compound & symmetry & system & method & remark & result \\
\hline
elementary step SiHCl3* → SiHCl2* + Cl* on CoSi(100) (Co/Si termination, PF3 precoverage 4.3 nm⁻²) & - & 1.17 nm² cell & RPBE//rev-vdW-DF2 & the saddle has no imaginary mode on a rigid slab; an earlier saddle may be higher; it binds differently on the clean surface & ΔEa,app (covered − clean), with gas-phase reference states 2.84 eV \\
2H-WSe2 (P63/mmc) with a substitutional Cl_Se density of 3.2×10²⁰ cm⁻³ (1% of the Se sublattice) & - & bulk layered crystal, periodic array of neutral dopants, at the undoped r2SCAN+rVV10 lattice, no spin-orbit coupling & TASK on r2SCAN+rVV10 geometries & not checked against measurements & EV(doped) − EV(undoped) with the host cores aligned -0.015 eV; spectral weight retained by the valence band edge 99 %; Cl share of the VB edge 0.1 %; spin splitting at the top of the valence band (E_minority − E_majority) 0.007 eV; change in CBM energy due to doping, with the host atom cores as reference -0.045 eV; unfolded spectral weight of the conduction band minimum 85 % \\
RuSi & Pm-3m & interstitial Re & r2SCAN & not checked against measurements; it pushes an atom of Ru off its site & solution energy of Re relative to bulk Re 7.79 eV \\
amorphous 10:1:1 indium-gallium-zinc oxide & - & O atom (bonded to 3 In and 1 Zn; 3.26 Å from the defect) at an O vacancy with one H 2.6 Å away (charge -1; as H on metal; the missing O was bonded to 3 In; the metals nearest to the vacant site are In at 1.9 Å, In at 2.2 Å, In at 2.3 Å, In at 2.9 Å and Zn at 3.2 Å) & HSE06 on r2SCAN geometries & such values missed their lab check; a learned potential made the glass; it may ionize in a larger cell; metals trap two of the electrons, and in HSE06 such forms are almost never as stable as charge +1 & ¹⁷O quadrupole coupling constant (C_Q) -2.10 MHz \\
non-crystalline In-Ga oxide of metal composition In:Ga = 1:1 & - & Ga atom (bonded to 6 O; 3.74 Å from the defect) at an O vacancy with one H 3.2 Å away (charge -1; as H on metal; the missing O was bonded to 3 In and 1 Ga; the metals nearest to the vacant site are Ga at 1.7 Å, In at 1.8 Å, In at 2.5 Å, Ga at 3.6 Å and Ga at 3.7 Å) & HSE06 on r2SCAN geometries & such values missed their lab check; a learned potential made the glass; metals trap two of the electrons, and in HSE06 such forms are almost never as stable as charge +1 & ⁷¹Ga QCC (C_Q) -15.2 MHz \\
OH⁻ attack on a SiF3-OSiH3 cluster representing SiO2 with Si–O bond rupture in aqueous medium & - & 4 further explicit waters, etchant at 1 mol/L, an alternative to the lowest path found, associative path & DLPNO-CCSD(T)/CBS//B3LYP-D4 plus ωB97M-V/SMD solvation & this method missed its lab check; rough, as a constrained structure stands in for a saddle & maximum Gibbs energy rise from the reactants or any minimum to a later transition state at 25 °C 77.1 kJ mol⁻¹ \\
amorphous 2:3:1 indium-gallium-zinc oxide & - & O atom (bonded to 1 In and 2 Ga at 1.83 to 2.10 Å), defect-free, quenched sample 4 & HSE06 on r2SCAN geometries & such values missed their lab check; a learned potential made the glass & ¹⁷O quadrupole coupling constant (C_Q) 5.88 MHz \\
(101) surface of α-cristobalite SiO2 with 4.9 Q³ silanols/nm² & - & band of the O-H stretch of OH bonded to Si (one mode per cell) at the reacting site after the step Ta-O-H* + HfCl4 → Ta-O-HfCl3* + HCl (earlier: TaCl5 binds at O-H and loses Cl as HCl, then H2O replaces the grafted group's Cl with OH, releasing HCl (four times)), 1.6 nm² cell & PBEsol & not checked against measurements; the product may have lower forms & IR band intensity per simulation cell (electric field along the surface normal) 2.0 km/mol \\
NaCl & Fm-3m & in shear on (111) along [11-2], other stresses relaxed & r2SCAN & past the first instability in r2SCAN; on a coarse k-mesh that may miss the band edges & Eg at σ_max(r2SCAN) 4.76 eV \\
bare m-HfO2(-111) & - & band of the antisymmetric Hf-O stretch of O bonded to two Hf (one mode per cell) at the reacting site after the step HfCl3* → HfCl2* + Cl* (earlier: HfCl4 dissociates at its bond to Cl), 1.3 nm² cell & rev-vdW-DF2 & not checked against measurements; the product may have lower forms & IR band intensity per simulation cell (electric field along the surface normal) 120 km/mol \\
B3 (zinc blende) Al0.67Sc0.33N substitutionally doped with 2.08 cation% Si and 2.08 anion% C & - & stress-free, one quasi-random Al31Sc16SiCN47 cell & r2SCAN & not checked against measurements & cell parameter a 4.537 Å \\
[Cr(HSO4)(H2O)5]2+ cation in aqueous media & - & octahedral, quartet, ligand bound by 1 sulfuryl O, protonated at sulfuryl O; ligand, in any protonation state: sulfate & ωB97M-V/SMD//B3LYP-D4 with 12 explicit outer waters & - & total IAO charge of the explicit outer hydration shell 0.98 e \\